Crystal	Symmetry	System	Theory	Remark	Result
TaMo2C	P63/mmc	-	MACE-MPA-0 (machine-learned potential)	without LO-TO splitting	maximum zone-center phonon frequency (no LO-TO splitting) 494 cm-1
CaF4Sn	#123	-	r2SCAN	-	formation energy from the elements -3.27 eV/atom
Hf2CrN3	Immm	+1.5% biaxial strain in the (001) plane, other dimensions held	PBEsol	-	near-Fermi-level density of states (DOS, window half-width ≈ 0.2 eV) 0.301 states/eV per atom; spin polarisation of the electronic states near the Fermi level -24.37 %; maximum local spin moment 2.244 Bohr magnetons; mean in-plane stress (negative in compression) 8.651 GPa
In4GaAl3As8	P-4m2	on the lattice of In4GaAl3Sb8	r2SCAN	-	mean NN distance 2.720 Å; mean As-site bond distance (CN = 4) 2.754 Å